Simulation summary

1. HfSiC2 (P3m1): HSE06@PBE computed band gap 1.63 eV
2. La2Pd2Ag (Cmmm), biaxial ε∥ = -3%, (001) plane: DFT-PBEsol computed band gap 0.00 eV
3. Hf6Ga2Si (P4/mmm): DFT-PBEsol computed band gap 0.00 eV
4. Ag2HgGeSOTe2 (P1): WC computed band gap 0.00 eV
5. Y3Sc3C2 (C2/m), C2/m-type order, 50% pairs of dissimilar atoms: rev-vdW-DF2 computed band gap 0.00 eV
6. Ge5Se2I6 (C2/m): DFT-HSE06 computed band gap 1.56 eV
7. chalcopyrite AgGaSe2 (I-42d), +1.12% shear strain between [001] and [110]: r2SCAN50 computed band gap 3.88 eV; vs observed: unstrained AgGaSe2 (I-42d): band gap 1.8 eV
8. YLuH2O2S2 (Pm): DSH computed band gap 4.43 eV
9. TaNi6Cd (P4/mmm), biaxial ε∥ = -3%, (001) plane: BEEF-vdW computed band gap 0.00 eV
10. TiNb2Mo (Immm): LDA (VWN) computed band gap 0.00 eV
11. BaPbTeO6 (P312): TASK computed band gap 2.91 eV
12. ZrPt3Se5Te3 (P3m1): DFT-HSE06 computed band gap 0.00 eV